DFT results

a collision-limit estimate on r2SCAN-D4//PBE0-D3(BJ) gives the gas-phase reaction LaCp2(hmds) → LaCp2 + hmds (hmds: bis(trimethylsilyl)amido) (remark: not checked against measurements) a log10 of an upper bound on the high-pressure rate constant in s⁻¹ (200 °C) of -26.3, a log10 of an upper bound on the high-pressure rate constant in s⁻¹ (300 °C) of -17.8 and a log10 of an upper bound on the high-pressure rate constant in s⁻¹ (400 °C) of -11.8.
a collision-limit estimate on r2SCAN-D4//PBE0-D3(BJ) predicts that the gas-phase reaction Ta(GeH3)Cl4 → TaCl4 + GeH3 (remark: not checked against measurements) has a log10 of an upper bound on the high-pressure rate constant in s⁻¹ (200 °C) of -0.8 and a log10 of an upper bound on the high-pressure rate constant in s⁻¹ (300 °C) of 2.5.
a collision-limit estimate on ωB97M-V//PBE0-D3(BJ) gives the gas-phase reaction [Li(OtBu)]2 → 2 Li(OtBu) (remark: not checked against measurements) a log10 of an upper bound on the high-pressure rate constant in s⁻¹ (200 °C) of -8.3, a log10 of an upper bound on the high-pressure rate constant in s⁻¹ (300 °C) of -3.7 and a log10 of an upper bound on the high-pressure rate constant in s⁻¹ (400 °C) of -0.4.
a collision-limit estimate on r2SCAN-D4//PBE0-D3(BJ) gives the gas-phase reaction TiBr(OMe)3 → TiBr(OMe)2 + OMe (remark: not checked against measurements) a log10 of an upper bound on the high-pressure rate constant in s⁻¹ (200 °C) of -24.3, a log10 of an upper bound on the high-pressure rate constant in s⁻¹ (300 °C) of -16.6 and a log10 of an upper bound on the high-pressure rate constant in s⁻¹ (400 °C) of -11.2.